formula & space group & system & functional & result \\
\hline
Zr$_4$O & No. 221 & $\mathrm{S_{O}}$ defect, 1/7 substitution & MACE-MPA-0 (machine-learned potential) & substitution energy 3.4 eV \\
ZrTiSn & No. 157 & - & DFT (r2SCAN) & lattice constant a 7.474 Å; lattice constant c 3.884 Å \\